Calculated properties

r2SCAN + Kubo-Greenwood on PBEsol geometries run on cubic CoAl (Pm-3m, #221), randomly placed interstitial C atoms, 6.1 per 100 lattice sites, begun with parallel moments, atoms at rest, averaged over directions, two spin channels in parallel (remark: not checked against measurements; spin mixing could raise it; functionals differ widely on it; not fully relaxed; this functional tends to overestimate metals' moments) finished: ρ0 = 87.7 uOhm cm, residual electrical resistivity normalized by defect concentration = 14 μΩ cm per % of sites
PBEsol + Kubo-Greenwood run on cubic Al (Fm-3m, #225), randomly placed W atoms on Al sites, 2.9 per 100 lattice sites, atoms at rest, averaged over directions finished: ρ0 = 20.0 uOhm cm, residual electrical resistivity normalized by defect concentration = 6.9 μΩ cm per % of sites